Simulation summary

Ni2PdO4 (Cmmm) by PBEsol+DMFT (remark: not the ground state) => largest lasting moment of a d shell in the paramagnet 1.892 μB, largest instantaneous moment of a d shell 1.921 μB
VGaF3 (Pm-3m) by PBEsol+DMFT => largest lasting moment of a d shell in the paramagnet 2.948 μB, largest instantaneous moment of a d shell 2.990 μB